Calculated properties

r2SCAN+U run on Ba2Co3F10 (C2/m) finished: average Bader volume of Ba = 22.9 Å^3, average Bader volume of Co = 9.1 Å^3, average Bader volume of F = 13.3 Å^3
r2SCAN run on rutile-type PdF2 finished: average Bader volume of Pd = 15.0 Å^3, average Bader volume of F = 13.6 Å^3
r2SCAN run on Mg2CoRh5B2 (P4/mbm) finished: average Bader volume of Mg = 5.3 Å^3, average Bader volume of Co = 11.1 Å^3, average Bader volume of Rh = 17.9 Å^3, average Bader volume of B = 7.2 Å^3
r2SCAN+rVV10 run on C13H12N4O4 (P2_1) finished: average Bader volume of C = 9.6 Å^3, average Bader volume of H = 5.8 Å^3, average Bader volume of O = 16.1 Å^3, average Bader volume of N = 11.0 Å^3
r2SCAN run on FeTi3S6 (R-3) finished: average Bader volume of Fe = 10.2 Å^3, average Bader volume of Ti = 9.0 Å^3, average Bader volume of S = 23.1 Å^3
r2SCAN+rVV10 run on NpHIBr (R3m) finished: average Bader volume of Np = 20.4 Å^3, average Bader volume of H = 7.7 Å^3, average Bader volume of I = 41.1 Å^3, average Bader volume of Br = 34.7 Å^3
r2SCAN run on Sr2Rh3AgSb4 (P-4m2) finished: average Bader volume of Sr = 19.1 Å^3, average Bader volume of Rh = 22.7 Å^3, average Bader volume of Ag = 21.0 Å^3, average Bader volume of Sb = 25.5 Å^3
r2SCAN+rVV10 run on AuRhTe4 (C2/m) finished: average Bader volume of Au = 23.2 Å^3, average Bader volume of Rh = 18.0 Å^3, average Bader volume of Te = 27.8 Å^3
r2SCAN run on Ag2AlSn (P4/mmm) finished: average Bader volume of Ag = 20.8 Å^3, average Bader volume of Al = 11.3 Å^3, average Bader volume of Sn = 24.0 Å^3
r2SCAN+rVV10 run on Sr8PtCu2 (C2/m) finished: average Bader volume of Sr = 40.9 Å^3, average Bader volume of Pt = 53.8 Å^3, average Bader volume of Cu = 44.0 Å^3
r2SCAN+rVV10 run on BiZnCl5 (C2/c) finished: average Bader volume of Bi = 20.4 Å^3, average Bader volume of Zn = 12.8 Å^3, average Bader volume of Cl = 33.3 Å^3
r2SCAN+U run on AgMnO3 (P-1) finished: average Bader volume of Ag = 14.6 Å^3, average Bader volume of Mn = 6.7 Å^3, average Bader volume of O = 11.6 Å^3
r2SCAN run on TiPdSi (Pnma) finished: average Bader volume of Ti = 10.4 Å^3, average Bader volume of Pd = 18.1 Å^3, average Bader volume of Si = 15.5 Å^3
r2SCAN run on Ni7InSb2 (I4/mmm) finished: average Bader volume of Ni = 12.9 Å^3, average Bader volume of In = 14.1 Å^3, average Bader volume of Sb = 19.9 Å^3
r2SCAN+rVV10 run on NaCe5Te8 (I-4) finished: average Bader volume of Na = 10.0 Å^3, average Bader volume of Ce = 22.3 Å^3, average Bader volume of Te = 40.0 Å^3
r2SCAN+U run on Tl2PbCuF6 (P-1) finished: average Bader volume of Tl = 28.0 Å^3, average Bader volume of Pb = 20.5 Å^3, average Bader volume of Cu = 9.1 Å^3, average Bader volume of F = 14.3 Å^3
r2SCAN run on GdNb2O6 (P-1) finished: average Bader volume of Gd = 14.8 Å^3, average Bader volume of Nb = 10.2 Å^3, average Bader volume of O = 14.8 Å^3
r2SCAN+rVV10 run on PbAuCl3 (P21/c) finished: average Bader volume of Pb = 22.9 Å^3, average Bader volume of Au = 23.7 Å^3, average Bader volume of Cl = 26.7 Å^3
r2SCAN run on Sc2Pd9In (P4/mmm) finished: average Bader volume of Sc = 9.9 Å^3, average Bader volume of Pd = 17.2 Å^3, average Bader volume of In = 14.7 Å^3
r2SCAN run on CaGeO3 (R-3) finished: average Bader volume of Ca = 11.5 Å^3, average Bader volume of Ge = 6.4 Å^3, average Bader volume of O = 13.3 Å^3
r2SCAN+rVV10 run on NbPo2 (R3m) finished: average Bader volume of Nb = 17.5 Å^3, average Bader volume of Po = 36.5 Å^3
r2SCAN run on Hf3Ni2Si4 (C2/m) finished: average Bader volume of Hf = 13.6 Å^3, average Bader volume of Ni = 14.0 Å^3, average Bader volume of Si = 16.3 Å^3
r2SCAN run on ScTiAl4 (F-43m) finished: average Bader volume of Sc = 12.2 Å^3, average Bader volume of Ti = 14.8 Å^3, average Bader volume of Al = 18.7 Å^3
r2SCAN+rVV10 run on K3Na3SnI8 (R-3m) finished: average Bader volume of K = 22.5 Å^3, average Bader volume of Na = 10.3 Å^3, average Bader volume of Sn = 25.7 Å^3, average Bader volume of I = 57.0 Å^3
r2SCAN run on ZnAl2SeS3 (P1) finished: average Bader volume of Zn = 13.6 Å^3, average Bader volume of Al = 5.5 Å^3, average Bader volume of Se = 34.2 Å^3, average Bader volume of S = 31.1 Å^3
r2SCAN run on SrAgSn (Pnma) finished: average Bader volume of Sr = 20.4 Å^3, average Bader volume of Ag = 27.3 Å^3, average Bader volume of Sn = 33.9 Å^3
r2SCAN+U run on PbCo2(HPO3)3 (Cm) finished: average Bader volume of Pb = 22.0 Å^3, average Bader volume of Co = 9.2 Å^3, average Bader volume of H = 7.7 Å^3, average Bader volume of P = 3.6 Å^3, average Bader volume of O = 14.8 Å^3
r2SCAN run on Y10In3Te3 (P-62m) finished: average Bader volume of Y = 20.9 Å^3, average Bader volume of In = 41.7 Å^3, average Bader volume of Te = 39.5 Å^3
r2SCAN run on YRhGa3 (Pm-3m) finished: average Bader volume of Y = 14.8 Å^3, average Bader volume of Rh = 19.8 Å^3, average Bader volume of Ga = 17.4 Å^3
r2SCAN run on TiRh6Ge (P4/mmm) finished: average Bader volume of Ti = 8.8 Å^3, average Bader volume of Rh = 15.0 Å^3, average Bader volume of Ge = 12.2 Å^3
r2SCAN run on BaCu2Si2 (Cmcm) finished: average Bader volume of Ba = 27.9 Å^3, average Bader volume of Cu = 15.4 Å^3, average Bader volume of Si = 22.6 Å^3
r2SCAN+rVV10 run on BaLaAgTeSe2 (Cmcm) finished: average Bader volume of Ag = 21.6 Å^3, average Bader volume of Ba = 28.6 Å^3, average Bader volume of La = 22.2 Å^3, average Bader volume of Te = 40.4 Å^3, average Bader volume of Se = 37.6 Å^3